Simulation summary

Within PBEsol ΔSCF on r²SCAN+rVV10 geometries, an Al atom (in C4H10AlO; bonded to O and C, and to Si of the surface) of the adsorbed product of the step Si-H* + AlMe2(OiPr) → Si-AlMe(OiPr)* + CH4 on H/Si0.5Ge0.5(100)-(2×1) with two H per dimer, one on each atom (coverage 0.82 per nm²) (remark: not checked against measurements; one random arrangement of the alloy; the product may have lower forms) is found to have an Al 2p3/2 binding energy shift vs. gaseous dimethylaluminum isopropoxide (reference Al bonded to O and 2 C) of -1.35 eV.
Within PBEsol on r²SCAN+rVV10 geometries, an unsupported 6-cation-layer (111) slab cleaved from ferroelectric o-ZrO2 (Pca21) (polar axis c, with 1 × (OH⁻ added on the positive face and H⁺ added on the negative face), doped with 2 Al for Zr and 1 O vacancy per 46 Å² cell, dopants in the middle layers) (remark: not checked against measurements; sensitive to the arrangement of H; its sign can depend on which middle layer the dopants took) is found to have a change in vacuum-level offset upon doping (positive-polarization face minus negative-polarization face) of 0.27 eV.
Within r²SCAN on HSE06 geometries, Al_Si–Al_Si in orthorhombic Si2N2O in Cmc21, orthorhombic (charge -1, spin 1/2, about C1 symmetry, nucleus: Si with 1 O at 1.63 Å and 3 N at 1.71 to 1.73 Å, 4.33 Å from the atom with the most spin) is found to have a Voronoi spin population of the atom of 0.002 electrons.
An O atom (neighbours Zn at 1.90 Å (which has 4 O), Zn at 1.95 Å (4 O), In at 2.06 Å (5 O); 2.81 Å from the defect) at an O vacancy holding two H (charge 0; as two H on metals; the missing O was bonded to 4 Zn; nearest metals Zn at 1.9 Å, Zn at 1.9 Å, Zn at 2.3 Å, Zn at 2.4 Å and Zn at 3.1 Å) in amorphous indium zinc oxide with an atomic In:Zn ratio of 1:5 was studied in r2SCAN (remark: such values missed their lab check; a learned potential made the glass), where its ¹⁷O quadrupolar coupling constant C_Q equals 2.27 MHz and its EFG tensor asymmetry equals 0.77.